DFT-HSE06 run on 4H-SiC, complex of vanadium incorporated on the Si sublattice and a vacant Si site, 4H polytype, charge -1, spin 1, on the hexagonal site of Si and the quasi-cubic site of Si, about Cs symmetry, nucleus: Si with 4 C at 1.83 to 1.90 Å, 3.7 Å from the atom with the most spin, mean of 2 alike (remark: the isotropic part lacks core polarization) finished: principal ²⁹Si hyperfine value (smallest in size) = 11.8 MHz, principal ²⁹Si hyperfine value (middle in size) = 11.9 MHz, principal ²⁹Si hyperfine value (largest in size) = 12.2 MHz
DFT-HSE06 run on diamond cubic Si (Fd-3m), Au on Si's site next to interstitial vanadium (V, which isn't a vacancy), charge 0, spin 1, about C3v symmetry, nucleus: Si with 3 Si at 2.32 to 2.33 Å and 1 Au at 2.34 Å, 4.92 Å from the atom with the most spin (remark: the isotropic part lacks core polarization) finished: principal ²⁹Si hyperfine value (smallest in size) = 10.6 MHz, principal ²⁹Si hyperfine value (middle in size) = 10.6 MHz, principal ²⁹Si hyperfine value (largest in size) = 34.5 MHz